| formula | space group | method | result |
|---|---|---|---|
| monoclinic Al1 B1 Ga1 P3 | Cm | DFT (LDA) | volume per atom 16.8 Å^3/atom |
| tetragonal yttrium scandium gallium nitride Y2ScGaN4 | I-4m2 | RPA@r2SCAN | E_form -1.38 eV atom⁻¹ |